Calculated properties

r²SCAN+rVV10 run on LaYBi2 [R-3m, #166] finished: volume = 33.7 Å³/atom
r2SCAN meta-GGA run on Tl5Cu14Se10 [C2/m, #12] finished: resistivity times mean free path along worst axis = 253 ×10⁻¹⁶ Ω m²